First-principles data

compound	symmetry	case	functional	remark	result
zinc-blende GaP	F-43m	vacancy of Ga, net spin 3 μB at charge 0 and 2 μB at charge -1	HISS	the spin is unsure; such values missed their lab check	luminescence band width at 0 K for capture of a hole by the defect with charge -1 0.15 eV
Si2CN4	Aea2	La on C's site	HSE06 hybrid DFT	less sure for a partly filled d or f shell; the host's gap may be too narrow; not checked against measurements	(+3/+2) defect level above the top of the valence band 1.31 eV; (+3/+2) defect level below the bottom of the conduction band 4.48 eV; (+2/+1) defect level above the top of the valence band 1.66 eV; (+2/+1) defect level below the bottom of the conduction band 4.12 eV; (+1/0) defect level above the top of the valence band 1.92 eV; (+1/0) defect level below the bottom of the conduction band 3.86 eV